Relaxed structures from a DFT study of an ordered monolayer of the sulfonic acid C12H26O3S (R-SO3H → RSO3* + ½ H2, R = dodecyl) on bare Ta(110)

They can include metastable forms, forms that only their symmetry keeps from distorting, and reference structures, such as a clean host or a free molecule. Many lattices were held, and may come from another functional. Learned potentials proposed many of the starting structures, and made any amorphous part.

A slab (24 C, 50 H, 6 O, 2 S and 20 Ta atoms), relaxed in rev-vdW-DF2 with the first 10 atoms held:
102
Lattice="6.6556 5.3786 0 -3.8032 2.6893 0 0 0 42" pbc="T T F"
Ta -1.902 1.345 1
Ta 0.951 1.345 1
Ta 0 4.034 1
Ta 2.852 4.034 1
Ta 1.902 6.723 1
Ta 0 0 3.329
Ta -0.951 2.689 3.329
Ta 1.902 2.689 3.329
Ta 0.951 5.379 3.329
Ta 3.803 5.379 3.329
Ta 0.957 1.357 5.63
Ta 2.845 4.028 5.636
Ta 0.008 4.055 5.621
Ta 1.9 6.708 5.626
Ta 4.756 6.716 5.641
Ta -0.983 2.768 7.934
Ta 2.877 8.029 7.887
Ta 3.829 5.322 7.982
Ta 0.933 5.391 8.038
Ta 1.913 2.699 8.061
O -1.235 2.33 10.032
O -0.093 0.145 10.142
O 1.576 2.85 10.21
O 1.311 5.295 10.227
O 4.111 5.619 10.226
S -1.271 0.939 10.555
S 1.243 4.046 11.056
H 3.466 3.842 11.789
O 0.001 3.941 11.791
C -1.132 1.175 12.311
C 2.526 4.081 12.305
H -0.272 1.858 12.38
H 2.42 7.21 12.521
H -2.023 1.755 12.6
H 2.561 5.121 12.671
H 2.049 2.09 12.954
C 5.72 5.288 13.137
C 2.184 3.082 13.415
H 4.745 4.87 13.419
H 1.228 3.366 13.885
H 0.444 5.488 13.991
H -2.864 3.073 14.115
C -0.111 0.189 14.401
C 3.276 2.992 14.479
H -0.464 1.125 14.877
H 2.846 6.153 14.898
H -0.808 3.609 15.009
H 3.371 3.968 14.995
C 2.668 7.117 15.415
C -0.78 4.591 15.519
H 1.637 7.056 15.809
H 2.023 2.04 15.973
H -1.975 1.811 16.202
H 1.281 4.431 16.157
C 0.283 4.564 16.618
C 3.645 7.237 16.584
H -3.111 2.857 17.053
H 0.315 5.552 17.116
H 0.036 2.49 17.182
H 3.443 5.16 17.153
C 3.44 6.154 17.643
C 0.066 3.482 17.674
H -0.929 3.616 18.138
H 2.433 6.264 18.088
H 2.132 3.326 18.295
H 5.493 6.025 18.308
C 1.139 3.473 18.761
C 4.49 6.165 18.753
H -2.145 1.785 19.231
H 1.18 4.471 19.241
H 4.216 4.101 19.346
H 0.874 1.41 19.359
C 0.92 2.409 19.835
C 4.259 5.1 19.825
H -0.07 2.561 20.305
H 3.265 5.253 20.286
H -0.816 4.93 20.45
H 2.518 7.618 20.452
C 1.998 2.403 20.918
C 5.329 5.092 20.915
H 2.05 3.406 21.385
H 5.38 6.095 21.382
H -2.08 3.038 21.542
H 1.246 5.728 21.538
C -2.032 4.043 22.006
C 1.294 6.732 22.002
H 0.782 1.516 22.472
H 4.108 4.208 22.466
H 0.033 3.883 22.617
H 3.358 6.571 22.615
C -0.953 4.05 23.089
C 2.372 6.74 23.086
H 2.902 2.369 23.539
H 6.227 5.059 23.535
H -1.226 1.994 23.778
H 2.099 4.685 23.78
C -1.176 3.016 24.191
C 2.147 5.708 24.19
H -2.122 3.201 24.727
H 1.199 5.892 24.722
H -0.362 3.039 24.933
H 2.959 5.733 24.934

A slab (24 C, 50 H, 6 O, 2 S and 20 Ta atoms), relaxed in rev-vdW-DF2 with the first 10 atoms held:
102
Lattice="6.6556 5.3786 0 -3.8032 2.6893 0 0 0 42" pbc="T T F"
Ta -1.902 1.345 1
Ta 0.951 1.345 1
Ta 0 4.034 1
Ta 2.852 4.034 1
Ta 1.902 6.723 1
Ta 0 0 3.329
Ta -0.951 2.689 3.329
Ta 1.902 2.689 3.329
Ta 0.951 5.379 3.329
Ta 3.803 5.379 3.329
Ta 0.954 1.369 5.603
Ta -0.019 4.013 5.599
Ta 1.902 6.731 5.645
Ta 2.856 4.046 5.67
Ta 4.734 6.724 5.684
Ta 0.009 0.105 7.818
Ta 0.968 5.305 7.803
Ta -0.951 2.748 8.046
Ta 1.841 2.678 8.046
Ta 3.735 5.361 8.088
O 4.621 3.798 9.677
O 6.337 5.47 10.126
O 2.083 2.557 10.187
O -1.198 2.841 10.251
O 3.08 5.76 10.37
S 2.059 6.813 10.508
S -1.152 4.132 11.01
O 0.15 4.41 11.582
H 0.535 1.114 11.963
H 4.191 4.13 12.096
C 1.477 6.916 12.206
C 1.522 1.336 12.391
H 5.51 5.258 12.517
H 2.039 4.889 12.692
H 1.5 2.371 12.776
H -1.847 2.008 13.031
C 2.021 5.875 13.181
C -1.812 3.032 13.449
H 3.054 6.123 13.477
H -0.755 3.236 13.696
H 0.076 5.607 14.059
C 1.104 5.828 14.406
H 0.081 0.259 14.483
C -2.655 3.112 14.723
H 4.861 4.141 14.878
H 1.507 3.789 15.004
H 1.208 1.45 15.132
H 4.424 6.469 15.377
C 1.505 4.799 15.46
C -2.222 2.115 15.799
H 2.544 4.984 15.794
H -1.17 2.313 16.085
H -0.469 4.628 16.33
C 0.568 4.819 16.669
H 2.495 7.354 16.744
C 3.545 7.537 17.041
H 0.558 5.84 17.1
H 0.918 2.792 17.351
H -3.094 3.18 17.469
H 3.938 5.51 17.694
C 0.936 3.82 17.766
H 1.98 3.996 18.089
C 3.945 6.532 18.122
H -1.666 1.343 18.435
H -1.038 3.73 18.653
C 0.007 3.897 18.978
H 1.984 6.4 19.029
C 3.03 6.578 19.345
H 0.031 4.927 19.388
H 0.316 1.875 19.686
H 3.043 7.601 19.771
H 3.376 4.549 20.019
C 0.358 2.907 20.089
H 1.407 3.064 20.405
C 3.409 5.576 20.435
H 4.46 5.744 20.739
H -1.613 2.871 20.987
C -0.562 3.014 21.306
H 1.452 5.504 21.361
H -0.509 4.044 21.712
C 2.506 5.658 21.665
H -0.302 0.987 22.019
H 2.553 6.685 22.079
C -0.229 2.019 22.418
H 2.79 3.628 22.363
H 0.825 2.148 22.727
C 2.872 4.659 22.762
H 3.935 4.791 23.039
H -2.193 2.042 23.321
C -1.14 2.152 23.64
H 0.939 4.683 23.731
H -1.052 3.178 24.044
C 2.003 4.788 24.013
H 5.738 5.486 24.369
H 2.108 5.811 24.421
C -0.827 1.141 24.742
H 2.229 2.738 24.723
H 0.201 1.268 25.119
C 2.353 3.769 25.096
H 3.401 3.879 25.421
H -1.513 1.249 25.597
H 1.712 3.882 25.985

A slab (24 C, 50 H, 6 O, 2 S and 20 Ta atoms), relaxed in rev-vdW-DF2 with the first 10 atoms held:
102
Lattice="-6.6556 2.6893 0 -0.9508 -5.3786 0 0 0 42" pbc="T T F"
Ta -2.852 -4.034 1
Ta -6.656 -1.345 1
Ta -3.803 -1.345 1
Ta -0.951 -1.345 1
Ta -4.754 1.345 1
Ta -4.754 -2.689 3.329
Ta -1.902 -2.689 3.329
Ta -5.705 0 3.329
Ta -2.852 0 3.329
Ta 0 0 3.329
Ta -0.961 -1.364 5.628
Ta -4.713 1.38 5.612
Ta -2.849 -4.051 5.664
Ta -3.819 -1.36 5.695
Ta -6.67 -1.347 5.686
Ta -5.591 0.068 7.82
Ta -1.934 -2.684 7.927
Ta -0.051 -0.113 7.916
Ta -2.836 -0.049 8.068
Ta -4.698 -2.767 8.166
O -5.761 -1.043 9.701
O -0.953 -5.248 10.178
O -1.347 -2.806 10.201
O -2.951 -0.098 10.251
O -4.204 -3.044 10.382
S -7.06 -1.216 10.476
S -3.496 1.034 11.065
O -4.866 0.874 11.502
H -5.532 -1.277 12.209
C -6.628 -1.196 12.216
H -2.44 -4.311 12.318
H -6.837 0.945 12.386
H -7.048 -2.132 12.619
C -2.548 0.993 12.586
C -7.083 0.05 12.973
H -2.731 -0.025 12.976
H -1.519 -2.641 13.103
H -3.653 -2.319 13.179
H -5.061 -3.306 13.602
C -3.958 -3.309 13.568
H -5.296 0.072 14.184
C -6.392 0.092 14.336
H -6.425 2.232 14.665
H -6.637 -0.827 14.906
H -2.32 -3.599 14.981
C -3.421 -3.499 14.99
H -1.216 -1.295 15.238
C -6.769 1.31 15.175
H -2.857 0.927 15.403
H -3.461 -1.391 15.462
H -4.927 -2.254 15.923
C -3.823 -2.34 15.905
H -5.085 1.169 16.531
C -6.188 1.255 16.587
H -7.139 -1.995 16.991
H -6.533 0.325 17.082
H -2.198 -2.56 17.322
C -3.301 -2.456 17.336
H -1.014 -0.135 17.478
C -6.567 2.451 17.456
H -3.306 -0.332 17.749
H -3.684 -3.389 17.795
C -3.689 -1.263 18.212
H -4.791 -1.159 18.224
H -5.888 -3.134 18.868
C -6.04 2.346 18.886
H -6.995 -0.913 19.323
H -6.416 1.409 19.343
H -2.069 -1.46 19.638
C -3.172 -1.364 19.648
H -1.83 -4.435 19.776
C -7.383 -1.851 19.769
H -3.55 -2.3 20.106
H -3.186 0.759 20.079
C -3.573 -0.179 20.527
H -4.675 -0.077 20.528
H -5.772 -2.084 21.196
C -6.874 -1.979 21.204
H -6.31 2.459 21.643
H -6.88 0.136 21.664
H -1.968 -0.396 21.965
C -3.071 -0.3 21.966
H -1.716 -3.39 22.106
C -7.269 -0.806 22.1
H -4.032 -3.566 22.441
H -3.453 -1.244 22.403
H -4.582 0.976 22.847
C -3.48 0.868 22.862
H -5.661 -1.057 23.52
C -6.761 -0.948 23.534
H -7.149 -1.889 23.964
H -6.761 1.176 24.029
H -1.902 0.621 24.318
C -3.003 0.718 24.308
C -0.5 -2.463 24.428
H -1.595 -2.363 24.491
H -3.393 -0.232 24.72
H -4.006 -2.54 24.821
C -4.381 -3.503 25.208
H -5.479 -3.428 25.266
H -6.769 0.106 25.453
H -3.997 -3.623 26.233

A slab (12 C, 25 H, 3 O, 1 S and 12 Ta atoms), relaxed in rev-vdW-DF2 with the first 6 atoms held:
53
Lattice="4.754 2.6893 0 -3.8032 2.6893 0 0 0 42" pbc="T T F"
Ta -1.902 1.345 1
Ta 0.951 1.345 1
Ta 0 4.034 1
Ta 0 0 3.329
Ta -0.951 2.689 3.329
Ta 1.902 2.689 3.329
Ta 0.954 1.351 5.64
Ta 2.848 4.028 5.626
Ta -0.001 4.035 5.659
Ta 0 0.005 8.002
Ta -0.967 2.668 7.984
Ta 1.895 2.713 7.955
O 2.036 2.565 10.25
O -0.743 3.007 10.186
O 0.695 5.078 10.239
S -0.593 4.429 10.613
H -1.85 2.607 12.42
C -0.561 4.331 12.393
H 0.391 3.823 12.623
H 1.113 1.436 12.745
H 3.305 2.682 12.757
C -1.758 3.569 12.958
C -1.598 3.321 14.46
H 1.927 4.232 14.495
H -0.635 2.802 14.638
H 0.111 0.33 14.941
H 2.281 1.598 14.998
C -2.728 2.488 15.065
C -2.506 2.161 16.542
H 1.013 3.072 16.561
H -1.537 1.633 16.654
H -2.401 3.102 17.118
H 0.172 4.537 17.083
C 1.138 3.998 17.158
H 0.151 1.856 18.638
C 1.402 3.625 18.617
H 2.365 3.081 18.685
C 0.297 2.773 19.243
H -0.665 3.323 19.191
H 1.537 4.548 19.214
H -0.673 0.618 20.722
H 1.542 1.832 20.741
C 0.582 2.383 20.693
C -0.519 1.534 21.328
H -1.48 2.086 21.285
H 0.734 3.3 21.296
H 0.733 0.59 22.815
C -0.228 1.137 22.776
H 3.259 2.048 22.813
H -0.08 2.051 23.382
C 3.419 2.972 23.394
H 2.461 3.517 23.412
H 3.659 2.682 24.428

A slab (12 C, 25 H, 3 O, 1 S and 12 Ta atoms), relaxed in rev-vdW-DF2 with the first 6 atoms held:
53
Lattice="4.754 2.6893 0 -3.8032 2.6893 0 0 0 42" pbc="T T F"
Ta -1.902 1.345 1
Ta 0.951 1.345 1
Ta 0 4.034 1
Ta 0 0 3.329
Ta -0.951 2.689 3.329
Ta 1.902 2.689 3.329
Ta 0.954 1.35 5.639
Ta 2.847 4.025 5.63
Ta 0 4.031 5.663
Ta 0.006 0.007 7.995
Ta -0.969 2.664 7.986
Ta 1.917 2.692 7.959
O -0.727 3.001 10.186
O 0.744 5.048 10.232
O 1.731 2.785 10.257
S 0.562 3.62 10.613
H -0.758 1.854 12.441
C 0.453 3.632 12.393
H -0.339 4.369 12.614
H 0.952 1.556 12.765
H 1.415 4.035 12.756
C 0.123 2.258 12.972
C -0.158 2.346 14.474
H 3.316 3.294 14.534
H -0.961 3.09 14.646
H 0.243 0.274 14.979
H 0.733 2.739 15.004
C -0.575 1.014 15.097
C -0.951 1.137 16.573
H 2.527 2.078 16.621
H -1.767 1.88 16.678
H -0.094 1.552 17.14
H 0.386 4.458 17.136
C 3.364 2.506 17.208
C 2.934 2.65 18.668
H 2.109 3.388 18.734
H -2.138 3.585 18.703
H 3.768 3.08 19.258
H -0.486 3.29 19.254
C -1.316 4.023 19.304
C 2.029 1.484 20.755
H 1.196 2.213 20.801
H -3.032 2.411 20.788
H 2.848 1.927 21.354
H -1.382 2.129 21.351
C -2.217 2.856 21.393
C -2.688 3.004 22.841
H 0.28 1.039 22.878
H 0.808 3.909 22.886
H -1.875 3.449 23.444
H 2.461 3.644 23.481
C 1.629 4.368 23.464
H 1.279 4.5 24.499

A slab (12 C, 25 H, 3 O, 1 S and 12 Ta atoms), relaxed in rev-vdW-DF2 with the first 6 atoms held:
53
Lattice="4.754 2.6893 0 -3.8032 2.6893 0 0 0 42" pbc="T T F"
Ta -1.902 1.345 1
Ta 0.951 1.345 1
Ta 0 4.034 1
Ta 0 0 3.329
Ta -0.951 2.689 3.329
Ta 1.902 2.689 3.329
Ta 0.956 1.352 5.628
Ta 2.849 4.029 5.634
Ta -0.001 4.032 5.657
Ta 1.887 2.69 7.948
Ta 0.013 0.015 7.979
Ta -0.961 2.681 7.999
O -0.75 3.019 10.232
O 0.722 5.067 10.171
O 2.066 2.592 10.266
S -0.564 4.45 10.612
H -0.212 0.871 12.346
C -0.412 4.43 12.391
H 0.393 3.697 12.572
H -1.356 4.017 12.784
H 2.878 3.79 12.891
C 3.747 3.111 12.967
H 0.596 2.149 14.347
C 4.224 2.988 14.416
H 1.277 4.973 14.447
C -0.099 1.629 15.036
H 3.434 2.529 15.044
H -0.979 2.293 15.133
H 1.536 0.916 16.251
C 0.583 1.462 16.395
H 1.244 3.53 16.404
H -0.039 0.814 17.043
C 0.855 2.781 17.121
H -0.103 3.186 17.496
H 2.847 2.42 17.873
C 1.843 2.644 18.282
H -2.696 2.094 18.543
H 1.567 1.77 18.902
C 1.926 3.883 19.174
H -0.721 1.134 19.664
H 0.96 4.016 19.698
C 3.062 3.821 20.197
H 3.017 2.855 20.738
H -1.742 3.242 20.672
C -1.721 2.275 21.211
H 0.404 2.338 21.604
H -2.667 2.229 21.785
C -0.538 2.27 22.18
H -0.502 1.297 22.706
H -0.605 4.387 22.71
C -0.599 3.402 23.206
H -1.515 3.335 23.817
H 0.263 3.377 23.89

A slab (24 C, 50 H, 6 O, 2 S and 28 Ta atoms), relaxed in rev-vdW-DF2 with the first 14 atoms held:
110
Lattice="-9.5081 2.6893 0 -0.9508 -5.3786 0 0 0 42" pbc="T T F"
Ta -2.852 -4.034 1
Ta -9.508 -1.345 1
Ta -6.656 -1.345 1
Ta -3.803 -1.345 1
Ta -0.951 -1.345 1
Ta -7.606 1.345 1
Ta -4.754 1.345 1
Ta -7.606 -2.689 3.329
Ta -4.754 -2.689 3.329
Ta -1.902 -2.689 3.329
Ta -8.557 0 3.329
Ta -5.705 0 3.329
Ta -2.852 0 3.329
Ta 0 0 3.329
Ta -2.875 -4.052 5.631
Ta -3.818 -1.335 5.638
Ta -0.929 -1.336 5.619
Ta -7.585 1.346 5.649
Ta -5.717 -4.027 5.677
Ta -9.494 -1.351 5.675
Ta -6.663 -1.347 5.658
Ta -1.911 -2.675 7.705
Ta -7.617 -2.691 7.996
Ta -4.737 -2.649 8.013
Ta -2.823 -0.065 8.02
Ta -8.548 0.012 8.013
Ta -5.706 -0.013 8.003
Ta -9.501 2.673 8.046
O -4.947 -3.015 10.173
O -8.83 -0.277 10.213
O -2.953 0.118 10.237
O -7.792 -2.529 10.309
O -10.262 -2.33 10.266
O -5.424 0.303 10.298
S -4.127 0.945 10.627
S -8.967 -1.698 10.655
H -3.269 -3.007 11.96
H -7.503 -0.036 12.298
C -9.017 -1.566 12.439
C -4.032 1.112 12.395
H -9.937 -0.991 12.639
H -5.849 -3.633 12.651
C -3.654 -3.611 12.802
H -9.149 -2.59 12.828
H -4.186 0.111 12.827
H -2.902 -4.397 12.993
H -6.921 -1.551 12.993
C -7.778 -0.853 12.988
H -2.102 -1.473 13.546
H -4.591 -1.943 13.788
C -3.819 -2.704 14.02
H -6.508 1.246 14.112
C -2.525 -1.999 14.426
C -8.009 -0.272 14.387
H -8.886 0.404 14.351
H -1.773 -2.755 14.724
H -4.212 -3.278 14.879
C -6.798 0.514 14.891
H -5.932 -0.168 15.002
H -8.267 -1.074 15.107
H -0.966 0.195 15.195
H -3.461 -0.237 15.264
C -2.729 -1.01 15.573
H -6.431 -2.654 15.82
C -1.446 -0.329 16.047
H -7.883 1.959 16.077
C -7.028 1.266 16.202
H -3.196 -1.536 16.429
H -0.724 -1.102 16.375
C -6.749 -3.319 16.647
H -4.954 1.361 16.816
H -3.353 -3.944 16.861
H -0.861 -3.515 16.87
H -7.323 0.555 16.998
C -2.634 -4.72 17.19
H -5.392 -1.057 17.486
C -1.363 -4.044 17.704
H -7.803 -1.769 17.727
C -6.97 -2.477 17.903
H -10.159 -2.13 18.046
H -2.177 0.129 18.027
C -5.725 -1.697 18.328
H -4.895 -2.407 18.515
H -2.353 -2.294 18.5
H -9.369 0.84 18.555
H -7.296 -3.131 18.735
C -1.633 -3.062 18.844
H -4.348 0.582 19.156
H -6.759 -0.109 19.374
C -9.889 0.318 19.383
C -5.938 -0.827 19.568
H -2.135 -3.597 19.673
H -9.179 -0.445 19.757
C -4.686 -0.06 19.994
H -1.386 -0.607 20.12
H -9.345 -2.847 20.249
H -3.863 -0.778 20.179
H -6.282 -1.462 20.408
C -0.682 -1.37 20.5
H -4.246 -3.144 20.839
C -8.939 2.003 21.05
H -5.717 1.514 21.057
C -4.891 0.802 21.24
H -1.213 -1.891 21.32
H -8.247 1.268 21.492
C -4.585 -3.809 21.651
H -10.137 -2.637 21.829
H -3.757 -4.5 21.882
H -5.224 0.158 22.075
H -4.76 -3.188 22.543

A slab (24 C, 50 H, 6 O, 2 S and 28 Ta atoms), relaxed in rev-vdW-DF2 with the first 14 atoms held:
110
Lattice="8.5572 8.0679 0 -3.8032 2.6893 0 0 0 42" pbc="T T F"
Ta -1.902 1.345 1
Ta 0.951 1.345 1
Ta 0 4.034 1
Ta 2.852 4.034 1
Ta 1.902 6.723 1
Ta 4.754 6.723 1
Ta 3.803 9.412 1
Ta 0 0 3.329
Ta -0.951 2.689 3.329
Ta 1.902 2.689 3.329
Ta 0.951 5.379 3.329
Ta 3.803 5.379 3.329
Ta 2.852 8.068 3.329
Ta 5.705 8.068 3.329
Ta 0.954 1.341 5.619
Ta 0.008 4.044 5.618
Ta 1.894 6.722 5.627
Ta 4.76 6.724 5.645
Ta 6.648 9.394 5.627
Ta 2.85 4.032 5.672
Ta 3.81 9.416 5.677
Ta -0.945 2.681 7.766
Ta 0.925 5.384 7.96
Ta 3.821 5.37 7.984
Ta 2.817 8.071 7.977
Ta 5.738 8.067 7.972
Ta 0.045 0.052 8.067
Ta 1.874 2.632 8.053
O 2.124 3.038 10.19
O 1.084 5.281 10.19
O 3.065 8.38 10.163
O 4.547 10.407 10.221
O 3.537 5.108 10.326
O 5.511 8.144 10.312
S 2.239 4.461 10.634
S 4.341 8.987 10.636
H -0.096 4.1 12.166
H 0.776 2.571 12.285
H 2.439 7.82 12.348
C 2.04 4.319 12.405
C 4.149 9.11 12.416
H 7.462 7.401 12.543
C 0.725 3.591 12.705
H 2.924 3.771 12.774
H 2.058 5.346 12.802
H 5.168 9.175 12.834
C 3.297 7.997 13.02
H 3.872 7.054 13.061
H -1.73 3.337 13.885
H -0.888 1.793 14.086
H 4.726 4.623 14.147
C 0.402 3.53 14.199
H 6.139 6.713 14.348
C 2.775 8.385 14.408
C -0.934 2.833 14.47
H 0.368 4.554 14.62
H 1.21 3 14.741
C 1.704 7.425 14.925
H 2.142 6.417 15.07
H 3.605 8.455 15.134
H -3.454 2.662 15.627
C -1.318 2.821 15.949
H 2.963 4.199 15.88
H 5.914 9.176 15.891
H 4.456 6.223 16.09
C -2.669 2.163 16.232
C 4.851 5.196 16.227
H -1.339 3.863 16.327
H -0.531 2.302 16.531
C 3.72 4.278 16.686
H 0.311 5.942 16.833
H 1.812 7.958 17.023
H 7.161 7.453 17.403
H 1.137 3.779 17.604
C -3.059 2.213 17.71
H 4.15 8.587 17.705
H 2.658 5.776 17.833
H -3.064 3.269 18.047
C 3.039 4.744 17.973
C 4.139 9.651 18.017
H -2.278 1.707 18.311
C 1.893 3.834 18.412
H 2.274 2.802 18.541
H 3.79 4.807 18.782
H 5.419 6.898 19.208
H -0.7 3.35 19.355
H 2.418 8.043 19.532
C 3.757 9.742 19.495
H 0.841 5.32 19.584
C 1.22 4.286 19.708
C 6.208 6.424 19.825
H 7.552 8.118 19.803
C 0.075 3.375 20.147
H 4.543 9.256 20.104
H 0.449 2.336 20.239
H 1.977 4.336 20.515
H 3.673 6.342 21.042
H -2.507 2.859 21.136
C 5.832 6.537 21.303
H -0.935 4.837 21.378
H 4.504 4.808 21.396
C -0.566 3.797 21.47
C 4.488 5.886 21.63
H 5.809 7.605 21.589
C -1.71 2.879 21.898
H 2.825 8.765 21.917
H -1.355 1.843 22.033
H 0.21 3.818 22.257
H 4.233 5.992 22.696
H -2.162 3.204 22.848

A slab (24 C, 50 H, 6 O, 2 S and 28 Ta atoms), relaxed in rev-vdW-DF2 with the first 14 atoms held:
110
Lattice="-9.5081 2.6893 0 -0.9508 -5.3786 0 0 0 42" pbc="T T F"
Ta -2.852 -4.034 1
Ta -9.508 -1.345 1
Ta -6.656 -1.345 1
Ta -3.803 -1.345 1
Ta -0.951 -1.345 1
Ta -7.606 1.345 1
Ta -4.754 1.345 1
Ta -7.606 -2.689 3.329
Ta -4.754 -2.689 3.329
Ta -1.902 -2.689 3.329
Ta -8.557 0 3.329
Ta -5.705 0 3.329
Ta -2.852 0 3.329
Ta 0 0 3.329
Ta -9.52 -1.368 5.649
Ta -3.81 -1.354 5.637
Ta -6.647 -1.338 5.647
Ta -7.594 1.355 5.63
Ta -5.702 -4.029 5.693
Ta -2.842 -4.012 5.653
Ta -0.958 -1.349 5.665
Ta -8.571 0.011 7.742
Ta -2.834 -0.027 7.748
Ta -7.602 -2.651 7.979
Ta -4.75 -2.649 8.047
Ta -1.893 -2.675 8.122
Ta -5.705 -0.02 8.052
Ta -0.025 -0.034 8.098
O -7.492 -2.774 10.139
O -10.42 -2.525 10.239
O -5.027 -2.964 10.311
O -1.881 -2.955 10.29
O -5.491 0.364 10.251
S -6.345 -3.573 10.643
S -0.948 -3.908 10.986
O -9.164 -0.65 11.297
H -2.764 0.609 11.778
H -1.745 -0.816 12.015
H -7.732 1.444 12.057
C -6.594 -3.519 12.408
C -1.732 -4.328 12.535
H -6.789 0.033 12.496
C -2.017 0.159 12.456
H -6.664 -2.442 12.64
C -6.931 1.102 12.734
H -5.698 -3.935 12.893
H -1.954 -3.354 13.004
H -0.928 -4.806 13.122
H -4.578 -0.678 13.307
H -3.48 -1.981 13.745
H -9.445 0.78 13.731
C -2.583 -0.006 13.872
C -3.778 -0.951 14.021
H -8.465 -0.614 14.156
C -7.387 1.254 14.183
H -3.822 -4.386 14.26
H -8.522 -3.055 14.412
C -8.659 0.442 14.433
H -1.775 -0.352 14.548
H -6.591 0.928 14.878
H -6.357 -1.512 15.019
H -1.709 -2.739 15.374
H -5.3 -2.86 15.46
C -4.316 -0.927 15.455
C -5.54 -1.807 15.707
H -4.567 0.118 15.725
H -10.178 -1.417 15.788
C -9.181 0.5 15.865
C -0.911 -3.061 16.072
H -9.418 1.549 16.136
H -3.506 -1.222 16.152
H -8.385 0.182 16.566
H -8.09 -2.289 16.758
H -3.475 -3.628 16.998
H -7.039 -3.639 17.196
C -6.036 -1.723 17.153
C -7.267 -2.582 17.439
H -6.264 -0.665 17.396
H -1.462 0.402 17.411
C -1.451 -3.041 17.5
C -2.673 -3.938 17.696
H -5.216 -2.015 17.837
H -1.711 -2 17.779
H -0.652 -3.348 18.201
H -8.852 2.303 18.507
H -4.289 0.873 18.644
C -7.75 -2.492 18.887
H -7.785 0.962 18.931
H -3.223 -0.482 19.021
C -3.21 -3.927 19.127
H -7.985 -1.436 19.129
C -8.021 2.016 19.181
C -3.478 0.552 19.327
H -3.47 -2.888 19.413
H -6.925 -2.778 19.568
H -2.406 -4.235 19.823
H -1.035 -1.257 20.269
H -6.047 -0.044 20.287
C -8.494 2.097 20.632
H -4.981 -1.407 20.687
H -9.429 0.13 20.736
C -3.999 0.537 20.765
H -9.708 -2.235 20.871
C -5.221 -0.362 20.944
C -9.688 1.186 20.92
H -5.198 -3.808 21.073
H -7.655 1.835 21.304
H -3.189 0.206 21.441
H -0.515 -1.418 21.965
H -5.591 -0.35 21.981
